Simulation summary

BaAg₂GeS₄ (space group I222, No. 23)
functional: r²SCAN
effective mass of electrons along the crystallographic a axis: 0.23 m₀
electron effective mass along the b axis: 0.30 m₀
effective electron mass in the c direction: 0.45 m₀

Bi₂MgMnO₆ (space group P2₁/c, No. 14)
functional: r²SCAN+U
electron effective mass along the b axis: 0.88 m₀
me* at 10° from a: 0.92 m₀
me* at 10° from the ab-plane normal: 1.3 m₀

TlAtBr₂ (space group R3̄m, No. 166)
functional: r²SCAN+rVV10
me* (∥ ab): 1.3 m₀
effective electron mass in the c direction: 0.28 m₀

LaBO₃ (space group P1̄, No. 2)
functional: r²SCAN
conduction-band effective mass at 7° from [101̄]: 11 m₀
conduction-band effective mass at 21° from [111]: 15 m₀
me* at 10° from b: 19 m₀

C₁₀H₂₂MgO₂ (space group C2/c, No. 15)
functional: r²SCAN+rVV10
effective electron mass in the c direction: 1.2 m₀
electron effective mass along the b axis: 6.4 m₀
electron effective mass perpendicular to the bc plane: 8.1 m₀

Ba₅PuN₄H₂ (space group Amm2, No. 38)
functional: r²SCAN
electron effective mass along the b axis: 1.8 m₀
effective electron mass in the c direction: 2.7 m₀
effective mass of electrons along the crystallographic a axis: 3.0 m₀

C₁₂H₈Cl₂N₂ (space group P2₁/c, No. 14)
functional: r²SCAN+rVV10
electron effective mass along the b axis: 3.5 m₀
me* at 8° from a: 5.5 m₀

RbTlCoBr4 (space group P21/m)
functional: r²SCAN+U+rVV10
conduction-band effective mass at 5° from [101̄]: 6.2 m₀
electron effective mass along the b axis: 14 m₀
conduction-band effective mass at 13° from [101]: 14 m₀

La₁₀MgTi₇O₃₀ (space group P3, No. 143)
functional: r²SCAN
me* (∥ ab): 2.4 m₀

C₁₄H₁₀BrF₃O₄ (space group P1̄, No. 2)
functional: r²SCAN+rVV10
effective mass of electrons along the crystallographic a axis: 10 m₀

Cs₂RuO₂F₄ (space group C2/m, No. 12)
functional: r²SCAN
electron effective mass along the b axis: 3.1 m₀
me* at 7° from the ab-plane normal: 22 m₀

BaSrOTe (space group P4/nmm, No. 129)
functional: r²SCAN+rVV10
me* (∥ ab): 0.28 m₀
effective electron mass in the c direction: 1.2 m₀

C₁₂H₄F₆ (space group C2/c, No. 15)
functional: r²SCAN+rVV10
effective electron mass in the c direction: 5.4 m₀
electron effective mass along the b axis: 14 m₀

NaLiFe(PO₄)F (space group Pnma, No. 62)
functional: r²SCAN+U
electron effective mass along the b axis: 5.1 m₀

SnReO₄Cl (space group Pmn2₁, No. 31)
functional: r²SCAN+rVV10
electron effective mass along the b axis: 2.7 m₀
effective electron mass in the c direction: 3.6 m₀
effective mass of electrons along the crystallographic a axis: 4.1 m₀

Li4MnV3O8 (space group C2/m)
functional: r²SCAN+U
electron effective mass along the b axis: 1.8 m₀
electron effective mass at 25° from the normal to the bc plane: 11 m₀
conduction-band effective mass at 11° from [101̄]: 28 m₀

C₉H₁₂ClCuN₅O₆ (space group P1̄, No. 2)
functional: r²SCAN+rVV10
effective mass of electrons along the crystallographic a axis: 2.4 m₀
me* at 17° from the ab-plane normal: 14 m₀

KBaAsS3 (space group P21/c)
functional: r²SCAN+rVV10
conduction-band effective mass at 4° from [101̄]: 1.2 m₀
electron effective mass along the b axis: 2.3 m₀
conduction-band effective mass at 4° from [101]: 4.0 m₀

Ge(SO₄)₂ (space group R3, No. 146)
functional: r²SCAN
me* (∥ ab): 0.70 m₀
effective electron mass in the c direction: 0.62 m₀

SrMoF₅ (space group C2/c, No. 15)
functional: r²SCAN+U
effective electron mass in the c direction: 0.52 m₀
electron effective mass along the b axis: 6.0 m₀

Mn₂AlCr₃S₈ (space group R3̄m, No. 166)
functional: r²SCAN
me* (∥ ab): 1.4 m₀
effective electron mass in the c direction: 45 m₀

NdGa₃(BO₃)₄ (space group R32, No. 155)
functional: r²SCAN
me* (∥ ab): 0.58 m₀
effective electron mass in the c direction: 0.78 m₀

C₁₈H₁₆S₂ (space group P1̄, No. 2)
functional: r²SCAN+rVV10
me* at 2° from a: 3.0 m₀
electron effective mass along a direction 9° from [001]: 4.5 m₀
effective mass of electrons (9° from the normal to the a–c plane): 7.3 m₀

CsMn₂V₂O₇Cl (space group Pma2, No. 28)
functional: r²SCAN+U
effective mass of electrons along the crystallographic a axis: 21 m₀
effective electron mass in the c direction: 22 m₀
electron effective mass along the b axis: 37 m₀